Simulation summary

orthorhombic MnP(001) surface (Pnma, no. 62), 11.7-Å-thick slab; PBEsol; density of states N(E) averaged over approximately EF ± 0.2 eV: 0.588 states/eV per atom; spin polarisation of the electronic states near the Fermi level: -34.33 %; largest on-site spin moment: 2.273 μB
WMoC2 (P-6m2), (11-20) surface, 4.3 Å film; BLYP (remark: doubtful: it includes the strain energy of another functional's geometry); surface energy: 3.05 J m⁻²
TiTa7Al2C6 (P3m1); PET-OMat-S (machine-learned potential); second-order elastic constant C44: 163.1 GPa; Poisson's ratio (Voigt–Reuss–Hill average): 0.227
cubic Rb2Se(110) surface, 17.2-Å-thick slab; PBE+D3; computed Eg: 1.57 eV